Simulation summary

titanium tantalum germanide TiTaGe (#59)
functional: GGA-PBEsol
resistivity ρ at 300 K: 32 micro-ohm cm

HfZr3N4 (Pmmm)
functional: GGA-PBEsol
resistivity ρ at 300 K: 12 micro-ohm cm

intermetallic Sc4Zn3Ga (#166)
functional: GGA-PBEsol
resistivity ρ at 300 K: 32 micro-ohm cm

intermetallic Y3AgZn2 (#164)
functional: GGA-PBEsol
resistivity ρ at 300 K: 62 micro-ohm cm

calcium aluminum silicide Ca2AlSi3 (#44)
functional: GGA-PBEsol
resistivity ρ at 300 K: 37 micro-ohm cm

intermetallic LiPdAl2 (#225)
functional: GGA-PBEsol
resistivity ρ at 300 K: 6 micro-ohm cm

HfGeS (#129)
functional: r²SCAN
resistivity ρ at 300 K: 20 micro-ohm cm

ZrTiSi (I4/mmm)
functional: GGA-PBEsol
resistivity ρ at 300 K: 31 micro-ohm cm

intermetallic LaIrCu (#74)
functional: r²SCAN
resistivity ρ at 300 K: 47 micro-ohm cm

barium rhodium silicide BaRh6Si4 (#187)
functional: GGA-PBEsol
resistivity ρ at 300 K: 29 micro-ohm cm

intermetallic BaPd2Al (#59)
functional: GGA-PBEsol
resistivity ρ at 300 K: 16 micro-ohm cm

zirconium niobium tungsten nitride Zr3Nb2WN6 (#156)
functional: GGA-PBEsol
resistivity ρ at 300 K: 73 micro-ohm cm

MgAuIn (F-43m)
functional: r²SCAN
resistivity ρ at 300 K: 6 micro-ohm cm

intermetallic Ta3W4Mo (#25)
functional: r²SCAN
resistivity ρ at 300 K: 43 micro-ohm cm

strontium nickel zinc nitride Sr2NiZnN (#123)
functional: GGA-PBEsol
resistivity ρ at 300 K: 17 micro-ohm cm

A15 Mo3Al
functional: r²SCAN
resistivity ρ at 300 K: 22 micro-ohm cm
experimental value: resistivity = 45.9 μΩ cm (293 K)

TiNbSi2 (Pmc21)
functional: GGA-PBEsol
resistivity ρ at 300 K: 33 micro-ohm cm

intermetallic Cu7Ga (#225)
functional: r²SCAN
resistivity ρ at 300 K: 4 micro-ohm cm

Sc2HfAlC (P4/mmm)
functional: GGA-PBEsol
resistivity ρ at 300 K: 24 micro-ohm cm

hafnium zirconium nitride HfZr2N3 (#187), in the HfNb2N3 lattice
functional: GGA-PBEsol
resistivity ρ at 300 K: 12 micro-ohm cm

V2CSn (#194), in the V2CGe lattice
functional: r²SCAN
resistivity ρ at 300 K: 24 micro-ohm cm

ScTi2B6 (P6/mmm), on the lattice of ScV2B6
functional: GGA-PBEsol
resistivity ρ at 300 K: 5 micro-ohm cm

intermetallic MoRu7 (#42)
functional: GGA-PBEsol
resistivity ρ at 300 K: 11 micro-ohm cm

intermetallic RuAl7 (#69)
functional: r²SCAN
resistivity ρ at 300 K: 16 micro-ohm cm